| Formula | Case | Functional | Remark | Reactive adsorption energy relative to the gas-phase molecule (negative = exothermic) [eV] |
|---|---|---|---|---|
| H2O2 adsorbed at the bare (110) facet of GaAs | coverage 0.74 per nm², reacted: split into OH2 (on Ga) and O (on As and Ga), 1 O-O and 1 O-H bonds opened and 1 O-H bond formed | rev-vdW-DF2//r2SCAN+rVV10 | the same calculation in r2SCAN+rVV10 missed its lab check; other products may be lower | -3.40 |